Computed values

RPBE//r²SCAN+rVV10 gives the reaction Si-H* + HfBr4 → Si-HfBr3* + HBr (ligand exchange on a hydrogen-ended surface) on Si(100)-2×1 with both atoms of every dimer capped by a single H (lateral cell area of 1.18 nm²) (remark: not checked against measurements) an energy of adsorption before reaction, with negative values for bound states of 0.52 eV, a reaction energy from separated reactants to separated products of 1.86 eV, a ΔE_rxn from the separated reactants to the adsorbed products, prior to desorption of 2.16 eV and an energy of desorption of the gaseous product of -0.30 eV.

r²SCAN+rVV10 predicts that the etch step (*O)SiF3 + COF2(g) → *OCOF + SiF4(g) (COF2 breaking the last Si-O back bond; once the site has reacted with 1 HF) on α-quartz SiO2(0001) with a surface F density of 9.7 nm⁻² (1.44 nm² slab model) (remark: not checked against measurements) has an energy change on adsorption of the intact reactant (negative if bound) of -0.30 eV, a reaction energy from separated reactants to separated products of -0.22 eV, a ΔE (separated reactants → adsorbed products) of -0.55 eV and a desorption energy E_des of the volatile product of 0.34 eV.